First-principles data

hexagonal Sc1 Te1 (P63/mmc), substitutional S impurity at the Te site (site 2 of 2), 6.25% S doping / HSE06 (remark: doubtful: the average over energy may be far from the value at the Fermi level itself, and can even change the other way) / average DOS within approximately ±0.4 eV of the Fermi level: 0.468 states/eV per atom
Y4Zn3In (R-3m), Pb substituting for In, 1 in 4 / BEEF-vdW / average DOS within approximately ±0.4 eV of the Fermi level: 0.800 states/eV per atom
cubic Cu1 Ni1 P1 (F-43m) / r2SCAN / average DOS within approximately ±0.4 eV of the Fermi level: 0.577 states/eV per atom
rhombohedral Co1 Ni2 Pd1 Te6 (R3), substitutional Cu impurity at the Ni site (next to 1 Pd and 6 Te), on 1 of 6 sublattice sites / vdW-DF2 / average DOS within approximately ±0.4 eV of the Fermi level: 0.621 states/eV per atom
tetragonal Ca2 Pd3 Pt1 Si4 (P-4m2), neutral Pt-on-Pd antisite (5-fold site), supercell of 40 atoms / PBEsol / average DOS within approximately ±0.4 eV of the Fermi level: 0.459 states/eV per atom
Nb5Se4 (I4/m), Pb substituting for Nb (7-fold site), 1 in 15 / r2SCAN / average DOS within approximately ±0.4 eV of the Fermi level: 0.501 states/eV per atom
tetragonal Ca1 Co1 Ge2 Pd1 (I-4m2), neutral Pd vacancy, supercell of 25 atoms / HSE06 / average DOS within approximately ±0.4 eV of the Fermi level: 0.339 states/eV per atom / spin polarisation in the vicinity of the Fermi level: 7.13 % / net spin magnetisation per cell: 7.944 Bohr magnetons / maximum local spin moment: 1.870 Bohr magnetons
monoclinic Ca1 Mg2 Zn9 (C2/m), neutral Ca-on-Mg antisite, supercell of 36 atoms / HISS / average DOS within approximately ±0.4 eV of the Fermi level: 0.242 states/eV per atom
monoclinic Co1 Ni3 Pt4 (C2/m) / PBEsol / average DOS within approximately ±0.4 eV of the Fermi level: 1.291 states/eV per atom / spin polarisation in the vicinity of the Fermi level: -52.89 % / maximum local spin moment: 1.959 Bohr magnetons
tetragonal Al8 Co3 Pt2 Ru3 (I4/mmm) / PBEsol / average DOS within approximately ±0.4 eV of the Fermi level: 0.299 states/eV per atom / ΔE_mix vs. P4/mmm PtCo3Al4 and P4/mmm PtRu3Al4: -13.81 meV per atom
cubic V2 W1 (Fd-3m), neutral vanadium-on-W antisite, supercell of 24 atoms / TPSS / average DOS within approximately ±0.4 eV of the Fermi level: 0.603 states/eV per atom
Mg2Rh5GaB2 (P4/mbm), Al substituting for B, 1 in 8 / PBEsol / average DOS within approximately ±0.4 eV of the Fermi level: 0.296 states/eV per atom
hexagonal Al2 As1 P1 (P-6m2), substitutional Ge impurity at the As site, on 1 of 9 sublattice sites / TM / average DOS within approximately ±0.4 eV of the Fermi level: 0.209 states/eV per atom
orthorhombic Nb5 W1 (Cmmm), neutral W-on-Nb antisite (next to 8 Nb), supercell of 24 atoms / r2SCAN+D3(BJ)-ATM / average DOS within approximately ±0.4 eV of the Fermi level: 1.115 states/eV per atom
tetragonal Cu2 In1 Rh1 (P4/mmm), substitutional Hg impurity at the In site, on 1 of 8 sublattice sites / PBEsol / average DOS within approximately ±0.4 eV of the Fermi level: 0.306 states/eV per atom
tetragonal As1 Ir4 La2 P3 (P-4m2), substitutional Ge impurity at the As site, on 1 of 4 sublattice sites / AM05 / average DOS within approximately ±0.4 eV of the Fermi level: 0.494 states/eV per atom